DFT results

| Compound | Symmetry | System | Theory | Remark | Result |
|---|---|---|---|---|---|
| Re3VS4Te4 | R3m | - | hybrid DFT (HSE06) | - | theoretical bandgap energy 0.00 eV |
| VWB₄ | Pmmm | -1% [100] uniaxial strain | r2SCAN+SOC | - | electronic density of states near the Fermi level (within about 0.2 eV) 0.424 states/eV per atom; energy relative to the unstrained structure 1.487 meV per atom; axial stress under uniaxial loading (tensile positive) -5.809 GPa |
| MgInAlTe₄ | I4̄ | - | DFT-PBEsol | - | electron band mass 0.40 m_e |
| NbPt2SSe5 | P3m1 | at 1 GPa | r2SCAN+D3(BJ) | - | atomic volume 20.8 Å3/atom |
| Sc₄AgCu₂Zn | R3̄m | - | PET-MAD-S 1.6 (machine-learned potential) | - | K0 79 GPa |
| CoFeBi₂O₈ | Cmmm | - | DFT-PBEsol | - | theoretical bandgap energy 0.00 eV |
| ZrTiTe₄ | P2/m | under biaxial strain of -2.4% in the (100) plane | r2SCAN+rVV10 | doubtful: the average over energy may be far from the value at the Fermi level itself, and can even change the other way | electronic density of states near the Fermi level (within about 0.2 eV) 0.313 states/eV per atom |
| Sb₃GaPAs₃ | Cm | cell parameters taken from In₃GaPAs₃ | BEEF-vdW | - | electronic density of states near the Fermi level (within about 0.2 eV) 0.415 states/eV per atom |
| Cs₄CdBi₂Cl₁₂ | R3̄m | - | MS0 | - | directionally averaged hole effective mass (harmonic mean) 1.299 m_e |
| Y3ScIn4 | Im-3m | - | r2SCAN-L | - | electronic density of states near the Fermi level (within about 0.2 eV) 0.533 states/eV per atom |
| NaLaTi₂O₆ | P4/mmm | +2% biaxial (100) strain at constant perpendicular cell length | DFT-PBEsol | doubtful | directionally averaged hole effective mass (harmonic mean) 1.228 m_e |
| TiCrNb16 | C2/m | - | MACE-MPA-0 (machine-learned potential) | - | atomic volume 17.7 Å3/atom |
| In₃GaTeSe₂S | P2/m | +0.75% [100]/[010] shear strain | rev-vdW-DF2 | - | energy relative to the unstrained structure 0.110 meV per atom; shearing stress 0.161 GPa |
| PtMo2Si2 | C2/m | - | DFT (r2SCAN) | - | formation energy -0.30 eV/atom |
| SrCaCu₂F₈ | I422 | - | DFT (r2SCAN) | - | largest local spin magnetic moment μ_spin 0.755 μ_B |
| CHN₅O₃ | Cc | -2.4% [001] uniaxial strain | r2SCAN+rVV10 | doubtful | electron band mass 7.41 m_e |
| In₃AlAs₂Sb₂ | P4̄m2 | +2.4% [100] uniaxial strain | hybrid DFT (HSE06) | - | theoretical direct band gap 0.443 eV |
| HfTaAl | P6₃/mmc | - | TPSS | - | formation energy -0.25 eV/atom |
| InB3N3Sb | P3m1 | - | rev-vdW-DF2 | - | formation energy -0.43 eV/atom |
| Hf₂ZrPbO₈ | P4̄2m | - | TPSS | - | E_onset (α = 10 μm⁻¹) 2.591 eV; reflectance at 589 nm 21.81 %; optical constant n at 589 nm 2.752; optical extinction coefficient at a wavelength of 589 nm 0.008; optical constant n at 193 nm 2.433; optical extinction coefficient at a wavelength of 193 nm 0.994 |
| VS₃ | Cmcm | - | HSE06+D3(BJ) | not the ground state; doubtful: a missing or small moment may come from starting with too little spin, or none | atomic volume 16.1 Å3/atom |
| Nb3Al2Mo4 | P-3m1 | - | r2SCAN-L | - | theoretical bandgap energy 0.00 eV |
| ZnPbTi4N2 | P-6m2 | +0.8% biaxial strain in the (0001) plane | CHGNet 0.3.0 (machine-learned potential) | - | atomic volume 14.5 Å3/atom |
| Ga₄Al₃P₂As₅ | Imm2 | at p = 3 GPa | OFR2 | - | theoretical direct band gap 1.453 eV |
| ZrIr₂Au | P4/mmm | - | DFT-PBEsol | without LO-TO splitting | highest phonon wavenumber at q = 0 (without LO–TO splitting) 199 cm⁻¹ |
| TiCr2Ag9 | P4/mmm | - | DFT (r2SCAN) | - | transverse acoustic velocity vT in polycrystalline form 1.636 km/s; Debye temperature derived from elastic moduli 212.8 K |
| ScAg₅As | P4/mmm | under biaxial strain of -1% in the (001) plane | hybrid DFT (HSE06) | - | electronic density of states near the Fermi level (within about 0.2 eV) 0.370 states/eV per atom; energy relative to the unstrained structure 1.091 meV per atom; mean in-plane stress σ∥ (positive = tensile) -0.841 GPa |
| SnHg₂STe₂ | P3m1 | - | DFT-PBEsol | - | theoretical bandgap energy 0.00 eV |
| CH₄N₂Se | Pmc2₁ | at p = 1 GPa | DFT (LDA) | - | theoretical bandgap energy 2.66 eV |
| FePdS₂ | P6̄m2 | at p = 8 GPa | DFT (r2SCAN) | doubtful | atomic volume 14.8 Å3/atom |
| Ir₂AlIn | P3̄m1 | - | MACE-MPA-0 (machine-learned potential) | - | elastic modulus C44 49.51 GPa; ν_VRH 0.382; polycrystalline longitudinal elastic wave velocity vl 4.348 km/s; transverse acoustic velocity vT in polycrystalline form 1.900 km/s; Debye temperature derived from elastic moduli 256.5 K |
| HfTi₂P₄ | Immm | - | MACE-MPA-0 (machine-learned potential) | - | atomic volume 15.4 Å3/atom |